1. chlorine substituting for oxygen in amorphous gallium zinc oxide with Ga:Zn = 1:5, at an O site originally bonded to Zn at 1.90 Å, Zn at 1.95 Å, Zn at 1.99 Å, Zn at 2.06 Å: r2SCAN (remark: a learned potential made the glass; not checked against measurements; one site in one model; in a larger cell the conduction band may take its electrons; includes a lasting rearrangement of the glass) trap depth Ec − Et (+1/-1) -0.76 eV
2. clean (110) surface of molybdenum, reaction Mo(C6H6)2 → C12H11Mo* + H* (by C-H scission), 1.12 nm² cell: rev-vdW-DF2//r²SCAN+rVV10 (remark: r2SCAN+rVV10 missed its lab check on barriers; a structure isn't fully relaxed; crowded by its periodic images) apparent activation energy relative to the separated reactants -2.93 eV
3. a-SiN:H with 20 at.% H (Si44N62H26 model), reaction Si-H + HBr → Si-Br + H2 of one molecule with one Si-H bond, at one 1.47 Å bond picked as typical, with the attacked Si bonded to 1 H and 3 N, and the leaving H to 1 Si: r²SCAN+rVV10 (remark: barely checked against measurements; the glass is a bond-switching model; probably about 0.2 eV too low, to judge by coupled cluster on molecules; the highest of 2 saddles) TS energy (relative to the isolated molecule and bare glass) 1.35 eV, reaction barrier measured from the molecule's most stable state beside the bond 0.81 eV
4. IrAl (space group No. 221), freestanding 1.95 nm thick membrane with (100) surface orientation, made, 13 atomic layers, both faces Al-terminated: r2SCAN (remark: the relaxation wasn't fully converged; magnetic here, unlike the bulk, perhaps spuriously) relaxed interlayer spacing d_1,2 (layers numbered from the top) 1.480 Å, relaxed interlayer spacing d_2,3 (layers numbered from the top) 1.544 Å, relaxed interlayer spacing d_3,4 (layers numbered from the top) 1.520 Å
5. B3 AlP, H-for-P substitution, neutral, H relaxed off the site, like an interstitial beside a vacancy, 1e20 defects/cm³: r²SCAN + T-matrix and Boltzmann transport (remark: this method missed its lab check) mode-averaged phonon scattering rate at 1 THz due solely to defect-induced mass disorder 0.039 ns⁻¹, mode-averaged phonon scattering rate at 1.5 THz due solely to defect-induced mass disorder 0.20 ns⁻¹, mode-averaged phonon scattering rate at 2 THz due solely to defect-induced mass disorder 0.64 ns⁻¹, mode-averaged phonon scattering rate at 3 THz due solely to defect-induced mass disorder 3.6 ns⁻¹, mode-averaged phonon scattering rate at 4 THz due solely to defect-induced mass disorder 15 ns⁻¹, mode-averaged phonon scattering rate at 6 THz due solely to defect-induced mass disorder 56 ns⁻¹
6. N(CH3)2 adsorbed on N-precovered Rh(111) with 6.0 N atoms per nm², 1.01 nm² cell: rev-vdW-DF2 (remark: the layer has a lower arrangement that the search missed) smallest bond length between N of the adsorbate and Rh of the surface 2.10 Å, maximum C-H bond length within the adsorbate 1.10 Å, r(C–N) within the adsorbate 1.48 Å
7. an isolated pair of neutral H and Ag atoms, lowest electronic state found, relative to the separate atoms: scalar-relativistic MP2 (remark: not checked against measurements) pair interaction energy at an interatomic distance of 0.25 Å 615.8 eV, pair interaction energy at an interatomic distance of 0.3 Å 420.2 eV, pair interaction energy at an interatomic distance of 0.35 Å 292.5 eV, pair interaction energy at an interatomic distance of 0.4 Å 206.0 eV, pair interaction energy at an interatomic distance of 0.45 Å 146.6 eV, pair interaction energy at an interatomic distance of 0.5 Å 105.5 eV
8. Ge, substitutional Cu, net spin 2 μB at charge -1 and 1 μB at charge -2: r2SCAN (remark: the spin is unsure; depends on the cell's size; such energies were too low in their lab check) vertical emission energy for radiative capture of an electron by the defect in charge state -1 0.11 eV, vertical absorption energy for exciting an electron from the defect at charge -2 to the conduction band 0.17 eV, Eem for hole capture at q = -2 (vertical, if radiative) 0.27 eV, vertical photoionisation energy for hole release from charge state -1 0.33 eV
9. non-crystalline SiO2 with 4.1 surface OH groups per square nanometer, reaction O-H* + HfCl4 → O-HfCl3* + HCl at a full inhibitor layer of benzotriazole (bound by benzotriazole + OH* → C6H4N3* + H2O; 2.1 per nm²), 1.45 nm² cell: optB88-vdW//r²SCAN+rVV10 (remark: not checked against measurements; one patch of a glass that a learned potential made; the slab has a lower form) apparent activation energy relative to the separated reactants -0.33 eV, energy barrier with respect to the adsorbed state 0.84 eV, TS energy on the inhibited surface relative to that on the uninhibited surface, each at its best site 0.36 eV, ΔE_rxn (separated reactants → adsorbed products) -0.40 eV, ΔEr for non-interacting reactants going to non-interacting products -0.18 eV
10. non-crystalline Si3N4 with 4.3 surface NH2 and 4.3 surface NH per square nanometer, bis(tert-butylimido)bis(dimethylamido)molybdenum adsorbed on a full inhibitor layer of acetic acid (bound by AcOH + NH2* → C2H3O2* + NH3; 4.3 per nm²), 1.16 nm² cell: optB88-vdW//r²SCAN+rVV10 (remark: not checked against measurements; crowded by its periodic images; one patch of a glass that a learned potential made; the slab has a lower form) ΔE_ads for the molecularly adsorbed state (negative = stable) -1.27 eV
11. amorphous oxide with a metal composition of In:Ga:Zn = 5:1:6, O atom (bonded to 4 Zn at 1.90 to 2.02 Å), defect-free, quenched sample 2: LAK on r²SCAN geometries (remark: such values missed their lab check; a learned potential made the glass) ¹⁷O quadrupolar coupling constant C_Q -1.70 MHz
12. GaN, Na-for-Ga substitution, charge +1, spin 3/2, about C3v symmetry, nucleus: Ga with 4 N at 1.93 to 1.94 Å, 1.94 Å from the atom with the most spin, mean of 6 alike: HSE06 ⁶⁹Ga nuclear quadrupole coupling eQV_zz/h 14.0 MHz, quadrupolar asymmetry parameter ηQ 0.35, ∫(ρ↑ − ρ↓) dV over the atom's Voronoi cell -0.007 electrons, site-projected net spin of s character (PAW sphere) -0.006 electrons, l = 1 component of the spin population in the atom's PAW sphere -0.011 electrons, d-projected spin magnetization within the atom's PAW sphere 0.009 electrons
13. (20-21)[1-210] symmetric tilt grain boundary in AlB2-type TiB2: r2SCAN (remark: not checked against measurements; the cut leaves faces that lie above the crystal's plain ones) W_sep 5.92 J/m2
14. clean (111) surface of copper, reaction AlMe2(OiPr) → AlMe(OiPr)* + Me* (AlMe2(OiPr) = isopropoxodimethylaluminium), 0.88 nm² cell: r²SCAN+rVV10 Bader charge of the reacting Al atom at the transition state 2.19 e, Bader charge of the reacting C atom at the transition state -0.39 e
15. the aqueous cleavage of the Hf-N bond of Hf(OH)3-NHHf(OH)3 (a cluster model of the oxidised surface of a nitride of Hf) by HCl, 3 further explicit waters, etchant at 1 mol/L, its parts already together, a path on which the metal first binds the new group: r²SCAN-D4/SMD//B3LYP-D4 (remark: this method missed its lab check; includes the metal's uptake of water; the metal may hold too few waters; forms with a further bridge, which can be much lower, were left out) free energy of the pre-reaction complex with respect to the isolated reactants at 25 °C -178.8 kJ mol⁻¹, ΔG of TS1 for Hf-Cl bond formation at 25 °C with respect to the separate reactants -153.1 kJ mol⁻¹, ΔG(separated reactants → intermediate) at 25 °C, with the bond still intact and a new ligand other than water on the metal -199.7 kJ mol⁻¹, ΔG‡(TS2) with respect to the separated reactants for Hf–N bond scission at 25 °C -144.0 kJ mol⁻¹, Gibbs energy ΔG of the post-reactive complex relative to the reactants at infinite separation (25 °C) -232.5 kJ mol⁻¹
16. an isolated pair of neutral Pt and Hg atoms, lowest electronic state found, spin-unrestricted: scalar-relativistic MP2 (remark: unlike r2SCAN's) number of unpaired electrons (nα − nβ) at r = 0.45 Å 2
17. gas-phase dissociative ionization e⁻ + Ru(C2Me2)(CO)3 → Ru(CO)3 + MeC≡CMe⁺ + 2 e⁻, C2Me2: 2-butyne: r²SCAN-D4//ωB97X-D3(BJ) (remark: not checked against measurements) reaction threshold energy from thermochemistry at 0 K 11.04 eV
18. gas-phase reaction CoCl2 + H2 → CoHCl + HCl: ωB97M(2)//PBE0-D3(BJ) (remark: not checked against measurements) reaction enthalpy at 298 K 151.6 kJ mol⁻¹
19. diffusion of subsurface B toward the Al-terminated RuAl(100) surface, 1.4 B atoms/nm², from its most stable site up to 2.15 Å deep to that on the surface: RPBE on rescaled rev-vdW-DF2 geometries (remark: not checked against measurements; metastable, as a structure with a displaced host atom lies lower) overall classical barrier height (ZPE excluded) 0.92 eV
20. N on O's site in amorphous In-Ga-Zn oxide (In:Ga:Zn = 3:2:1), at an O site originally bonded to Ga at 1.88 Å, Zn at 2.15 Å, In at 2.17 Å, Ga at 2.25 Å: DD-PBE0 (remark: a learned potential made the glass; not checked against measurements, and a related check on crystals missed; a single hole may be bound too weakly; one site in one model) trap depth Ec − Et (+1/0) 1.64 eV, trap depth Ec − Et (0/-1) 1.51 eV, trap level Et − Ev (+1/0) 1.68 eV, trap level Et − Ev (0/-1) 1.82 eV
21. Ga DB backed by three As atoms near the GaAs(110)/HfO2 interface, 0.9 Å into the GaAs from interface 2, the lower (110) face of GaAs against HfO2: HSE06 (remark: one site in one model; this method failed its lab check on Si and SiC) ε(+1/0) − E_VBM, GaAs 1.12 eV, depth of the (+1/0) level below the GaAs conduction band minimum 0.13 eV, thermodynamic transition level ε(+1/0) relative to the valence band maximum of amorphous HfO2 4.23 eV, trap depth below the conduction band of amorphous HfO2, +1/0 transition 1.33 eV, ε(0/-1) − E_VBM, GaAs 1.14 eV, depth of the (0/-1) level below the GaAs conduction band minimum 0.11 eV
22. amorphous InGaZnO4 (a-InGaZnO4), O atom (bonded to 1 In and 2 Ga; 2.46 Å from the defect) at an O vacancy holding one H (charge -1; as H on metal; the missing O was bonded to 1 In, 1 Ga and 1 Zn; nearest metals In at 1.9 Å, Ga at 2.1 Å, Zn at 2.1 Å, Ga at 2.8 Å and Ga at 3.2 Å): r2SCAN (remark: such values missed their lab check; a learned potential made the glass; it may ionize in a larger cell; metals trap two of the electrons, and in HSE06 such forms are almost never as stable as charge +1) ¹⁷O quadrupolar coupling constant C_Q 6.69 MHz, ηQ 0.29
23. gas-phase dissociative electron attachment e⁻ + Se(vinyl)Cl → Se(vinyl)⁻ + Cl: CCSD(T)//ωB97X-D3(BJ) (remark: not checked against measurements) reaction threshold energy from thermochemistry at 0 K 0.43 eV
24. gaseous PtCl4: PBE0-D3(BJ) r(Pt-Cl) between the central atom and the ligand 2.220 Å, q(Pt) of the central atom, IAO 0.98 e, QTAIM charge on the central Pt 0.99 e
25. adsorption system of H2O2 on hydroxylated Al2O3(0001) (α phase), 15.3 bridging OH nm^-2, coverage 0.73 per nm², intact: HSE06-D3//r²SCAN+rVV10 (remark: not checked against measurements) adsorption energy, defined as E(adsorbate/surface) − E(surface) − E(free adsorbate) -0.75 eV
26. Y+Nb co-substituted HfO2 with the tetragonal P42/nmc structure (cation-site fractions: 6.25% Y, 6.25% Nb), clamped to the polar phase's (001) plane at -2% biaxial strain, in its own lowest orientation, one quasi-random Hf28Y2Nb2O64 cell: r²SCAN+rVV10 (remark: the tetragonal cell is distorted, and is tetragonal only on average) mean Y charge state from Bader partitioning, positive for electron loss 2.26 e, mean Hf charge state from Bader partitioning, positive for electron loss 2.73 e, mean Nb charge state from Bader partitioning, positive for electron loss 2.85 e, mean O charge state from Bader partitioning, positive for electron loss -1.35 e
27. NiSi2 (space group No. 225), freestanding 0.72 nm thick membrane with (100) surface orientation, made, 5 atomic layers, both faces Si-terminated: PBEsol on rescaled r²SCAN geometries (remark: this method missed its lab check on elements' work functions) Φ 4.96 eV
28. amorphous oxide with a metal composition of In:Ga:Zn = 1:3:6, Zn atom (bonded to 3 O and 1 H; to 4 O without the defect; 1.84 Å from the defect) at an O vacancy holding two H (charge 0; as two H on metals; the missing O was bonded to 1 Ga and 3 Zn; nearest metals Ga at 1.9 Å, Zn at 2.0 Å, Zn at 2.0 Å, Zn at 2.3 Å and Ga at 3.4 Å): r2SCAN (remark: such values missed their lab check; a learned potential made the glass; the sign means little, as η is near 1) zinc-67 quadrupolar coupling C_Q -23.8 MHz, ηQ 0.91
29. gaseous IrMe(CO)2, name: dicarbonyl(methyl)iridium: B2GP-PLYP-D3(BJ)//ωB97X-D3(BJ) (remark: not checked against measurements) vertical IE 8.91 eV, adiabatic ionization energy 8.23 eV, EA_vert 1.42 eV, EA (adiabatic) 1.77 eV, VDE (anion) 2.11 eV
30. reaction Nb(N(CH3)2)5(g) + 4 SiH3Cl(g) → NbSi2(s) + 5 CH3NCH2(g) + 2 SiCl2(g) + 17/2 H2(g): RPBE//rev-vdW-DF2 (remark: this method missed its lab check, putting depositions too far uphill) electronic contribution to the reaction energy 5.70 eV, Gibbs reaction energy at 200 °C, all gases at 1 bar each -2.33 eV, Gibbs reaction energy at 300 °C, all gases at 1 bar each -3.76 eV, Gibbs reaction energy at 400 °C, all gases at 1 bar each -5.20 eV
31. YMgCu4 (space group No. 216): r2SCAN (remark: not checked against measurements) λ 0.254, transport electron-phonon coupling constant λtr 0.255, logarithmically averaged phonon energy ħω_log 15.7 meV
32. bare W(110), reaction [C6H5N]H* + Ta(NMe2)5 → [C6H5N]Ta(NMe2)4* + HNMe2 (Ta(NMe2)5 = pentakis(dimethylamido)tantalum) at a full inhibitor layer of aniline (bound by aniline → C6H6N* + ½ H2; 2.0 per nm²), 1.48 nm² cell: optB88-vdW//r²SCAN+rVV10 (remark: not checked against measurements; an unconfirmed saddle) apparent activation energy relative to the separated reactants -0.43 eV, energy barrier with respect to the adsorbed state 0.84 eV